Calculated properties

Task: estimate the ωB97M-V//ωB97X-D3(BJ) result for gaseous Cu(thd)2 (name: bis(2,2,6,6-tetramethyl-3,5-heptanedionato)copper).
Answer: proportion of Cu 3d character in the extra electron's orbital in the optimised anion structure 75 %, proportion of O 2p character in the extra electron's orbital in the optimised anion structure 17 %, proportion of C 2p character in the extra electron's orbital in the optimised anion structure 5 % and RMS radius of the excess-electron orbital in the relaxed anion 1.4 Å